First-principles data

When KGe3As3 [#62] is calculated with G0W0@r²SCAN (with r²SCAN's spin-orbit coupling added), the calculated direct QP gap (G₀W₀+SOC) is 1.81 eV and the calculated G₀W₀+SOC gap difference E_g(direct) − E_g(fundamental) is 0.07 eV.
We ran G0W0@r²SCAN (with r²SCAN's spin-orbit coupling added) on Zn3K2Se4 [#72] and found that its calculated direct QP gap (G₀W₀+SOC) is 3.48 eV and its calculated G₀W₀+SOC gap difference E_g(direct) − E_g(fundamental) is 0.02 eV.
When strontium yttrium niobate [#14] is calculated with G0W0@r²SCAN (with r²SCAN's spin-orbit coupling added), the calculated direct QP gap (G₀W₀+SOC) is 5.43 eV and the calculated G₀W₀+SOC gap difference E_g(direct) − E_g(fundamental) is 0.02 eV.
When strontium dialuminate [#15] is calculated with G0W0@r²SCAN (with r²SCAN's spin-orbit coupling added), the calculated direct QP gap (G₀W₀+SOC) is 7.01 eV and the calculated G₀W₀+SOC gap difference E_g(direct) − E_g(fundamental) is 0.00 eV.